First-principles data

Compound & System & Theory & Remark & log10 of the fractional coverage of physisorbed or chemisorbed intact molecules in equilibrium with the gas at 250 °C, not counting reactions \\
\hline
amorphous SiO2 with 4.1 OH per 100 Å² of surface & (cyclopentadienyl)tris(dimethylamido)hafnium adsorbed on a full inhibitor layer of trimethoxy(phenyl)silane (bound by SiPh(OMe)3 + H* → SiC8H11O2* + CH4O; 2.1 per nm²), 1.45 nm² cell, gas at 10 Pa & transition-state theory on r2SCAN+rVV10 & not checked against measurements; one patch of a glass that a learned potential made; the slab has a lower form; with estimated vibrations & -8.6 \\
a-Si3N4 with 4.3 NH2/nm² and 4.3 NH/nm² & tetrakis(dimethylamido)hafnium adsorbed on a full inhibitor layer of acetylacetone (enol) (bound by Hacac + NH2* → C5H7O2* + NH3; 3.4 per nm²), less one molecule per cell,, 1.16 nm² cell, gas at 10 Pa & transition-state theory on ωB97M-V//r2SCAN+rVV10 & not checked against measurements; one patch of a glass that a learned potential made; the slab has a lower form; with estimated vibrations & -9.4 \\